First-principles data

| Formula | Case | Theory | Remark | Energy of reaction with all species adsorbed separately [eV] |
|---|---|---|---|---|
| CCHNH(ads) → CCHN(ads) + H(ads) on CoSi2(110) with mixed Co/Si termination | - | rev-vdW-DF2 | not checked against measurements | 0.20 |
| HCOOH(ads) → CHOH(ads) + O(ads) on Mo(110) at a N(CH3)2 precoverage of 4.5 nm⁻² | surface cell area 1.12 nm² | optB88-vdW//rev-vdW-DF2 | not checked against measurements; the layer rearranges into a higher form than its reference, and a lower one may exist | -1.40 |